Calculated properties

compound & symmetry & case & functional & remark & result \\
\hline
SiC & P63mc & interstitial He at the triple Shockley stacking fault (5,3) on (0001), 4H polytype, Zhdanov numbers counted towards the Si face, charge 0 & HSE06 on r2SCAN geometries (VASP) & not checked against measurements & energy of segregation to the preferred site within or next to the fault (negative when segregation is favored) -0.003 eV \\
cubic AlP & F4̄3m, no. 216 & Tl_Al at the ISF on the (111) plane, q = 0 & r2SCAN (VASP) & not checked against measurements & segregation energy at the site closest to the fault plane (negative = bound) -0.012 eV; E_seg at the most stable site near the fault, negative for binding -0.022 eV \\
hexagonal Ru & P6₃/mmc, no. 194 & rhodium on the ruthenium sublattice at the γ_us configuration for (101̄0) slip by 1/3[1̄21̄0] & PBEsol on r2SCAN geometries & not checked against measurements; the reference site may not be converged & segregation energy at the site closest to the fault plane (negative = bound) -0.107 eV \\
AlAs & F-43m & C on As's site at the intrinsic stacking fault on (111), charge -1 & HSE06 on r2SCAN geometries & not checked against measurements & dopant segregation energy at the site closest to the fault plane, taken from the side of the polar fault with the lower dopant energy, negative values meaning segregation is favored 0.035 eV; dopant segregation energy at the most favorable site near the fault, taken from the side of the polar fault with the lower dopant energy, negative values meaning segregation is favored 0.013 eV \\
BAs & F-43m & interstitial H at the coherent twin boundary on (111), a rotation twin, charge +1 & PBEsol on r2SCAN geometries & not checked against measurements & minimum segregation energy over sites in the planar fault, for the side of the polar fault on which the defect has the lower energy, negative if bound to the fault -0.076 eV \\
cubic Ag & Fm3̄m, no. 225 & Zn_Ag at the ISF on the (111) plane & RPBE on rescaled r2SCAN geometries (VASP) & not checked against measurements & segregation energy at the site closest to the fault plane (negative = bound) -0.005 eV \\
cubic GaAs & F4̄3m, no. 216 & Te_As at the ISF on the (111) plane, q = +1 & r2SCAN (VASP) & not checked against measurements; uncertain by about 0.005 eV from the potential step across the fault & dopant segregation energy at the site closest to the fault plane, taken from the side of the polar fault with the lower dopant energy, negative values meaning segregation is favored -0.046 eV \\
InAs & F-43m & Sb on In's site at the coherent twin boundary on (111), a rotation twin, charge 0 & r2SCAN meta-GGA & not checked against measurements & segregation energy at the site closest to the fault plane (negative = bound) -0.029 eV; E_seg at the most stable site near the fault, negative for binding -0.063 eV; change in fault energy per 1% of sites, estimated for a dilute random solid solution -0.8 mJ/m² \\
cubic Au & Fm3̄m, no. 225 & Se_Au at the ISF on the (111) plane & r2SCAN (VASP) & not checked against measurements & segregation energy at the site closest to the fault plane (negative = bound) -0.102 eV \\
cubic W & Im3̄m, no. 229 & vanadium on the tungsten sublattice at the γ_us configuration for (110) slip by 1/2[11̄1] & r2SCAN meta-GGA & not checked against measurements & segregation energy at the site closest to the fault plane (negative = bound) 0.030 eV; E_seg at the most stable site near the fault, negative for binding 0.022 eV; change in fault energy per 1% of sites, estimated for a dilute random solid solution 4.1 mJ/m² \\
hexagonal GaN & P6₃mc, no. 186 & Ti replacing Ga at the I_1 fault, (0001) plane,, q = +1 & PBEsol on r2SCAN geometries & not checked against measurements & dopant segregation energy at the site closest to the fault plane, taken from the side of the polar fault with the lower dopant energy, negative values meaning segregation is favored 0.038 eV; dopant segregation energy at the most favorable site near the fault, taken from the side of the polar fault with the lower dopant energy, negative values meaning segregation is favored 0.007 eV \\
cubic InSb & F4̄3m, no. 216 & Sb_In at the ISF on the (111) plane, q = 0 & PBEsol on rescaled r2SCAN geometries (VASP) & not checked against measurements; the reference site may not be converged & segregation energy at the site closest to the fault plane (negative = bound) -0.063 eV \\